DFT results

* NiSn15Te16 (space group R3m, no. 160): r2SCAN+rVV10 (remark: the magnetic order is undecided) magnetic moment 0.0 Bohr magnetons per atom
* Cu15Al4Ge (space group P4/mmm, no. 123): DFT (r2SCAN) magnetic moment 0.0 Bohr magnetons per atom
* BaGa2B2O7 (space group Cmcm, no. 63): r2SCAN+rVV10 magnetic moment 0.0 Bohr magnetons per atom
* Y2PbO (space group P4/nmm, no. 129): DFT (r2SCAN) magnetic moment 0.0 Bohr magnetons per atom
* HoAg8Al7O16 (space group P-3m1, no. 164): r2SCANh (remark: 4f moments left out) magnetic moment 0.0 Bohr magnetons per atom
* AgZn2InTe4 (space group I-42m, no. 121): DFT (r2SCAN) magnetic moment 0.0 Bohr magnetons per atom
* Ca3Zr2O7 (space group I4/mmm, no. 139): DFT (r2SCAN) magnetic moment 0.0 Bohr magnetons per atom
* KTl2CuO2 (space group Pnnm, no. 58): r2SCAN+rVV10 magnetic moment 0.0 Bohr magnetons per atom
* ZrNi3Ga2 (space group P63/mmc, no. 194): DFT (r2SCAN) (remark: the magnetic order is undecided) magnetic moment 0.0 Bohr magnetons per atom
* IrB2 (space group Pmmn, no. 59): DFT (PBEsol) magnetic moment 0.0 Bohr magnetons per atom
* Mo13O33 (space group C2): DFT (r2SCAN) (remark: the magnetic order is undecided) magnetic moment 0.0 Bohr magnetons per atom
* Ba2Al7Si (space group P4mm, no. 99): DFT (r2SCAN) magnetic moment 0.0 Bohr magnetons per atom
* NdCo12B6 (space group R-3m, no. 166): DFT (r2SCAN) (remark: 4f moments left out) magnetic moment 0.5 Bohr magnetons per atom [experiment: saturation moment per atom = 0.463 μB (SrNi12B6 type, 4.2 K)]
* PbTb4Te3 (space group Pm-3m): r2SCAN+rVV10 (remark: 4f moments left out) magnetic moment 0.0 Bohr magnetons per atom
* ZnScGaO4 (space group C2/m): r2SCAN+rVV10 magnetic moment 0.0 Bohr magnetons per atom
* HfSiSe (space group P4/nmm, no. 129): r2SCAN+rVV10 magnetic moment 0.0 Bohr magnetons per atom